{"compound": "reaction SiC* → C* + Si* on Si-terminated tetragonal MoSi2(112)", "method": "harmonic transition-state theory on rev-vdW-DF2", "remark": "this method missed its lab check on barriers; the surface itself rearranges", "lg(k_fwd/s⁻¹) at 200 °C": 1.2, "lg(k_fwd/s⁻¹) at 300 °C": 3.3, "lg(k_fwd/s⁻¹) at 400 °C": 4.7, "lg(k_rev/s⁻¹) at 300 °C, site-normalised, unit coverages": 9.7}